We ran PET-OMat-S (machine-learned potential) on BaIn2Al2 [Imm2] and found that its formation energy is -0.3 eV per atom.
We ran LAK on NbReS2Te2 [Pmn21] (remark: doubtful: it includes the strain energy of another functional's geometry) and found that its formation energy is -0.5 eV per atom.
When TaW3CN3 [Cm] is calculated with PET-OMAD-S (machine-learned potential), the formation energy is -0.2 eV per atom.
When Ta3Hf2N5 [Amm2] is calculated with r2SCAN meta-GGA, the formation energy is -1.4 eV per atom.
We ran DFT (PBE) on HfSn3O8 [P2] and found that its formation energy is -2.1 eV per atom.
We ran WC on CdSiO3 [R32] and found that its formation energy is -1.9 eV per atom. When CdSiO3 (phase not stated) is measured, the formation enthalpy is -283.9 kcal/mol (298 K).
We ran r2SCAN meta-GGA on Li2BiAsF12 [P-1] and found that its formation energy is -2.5 eV per atom.
When CsRbTiCl6 [F-43m] is calculated with DFT-LDA, the formation energy is -2.1 eV per atom.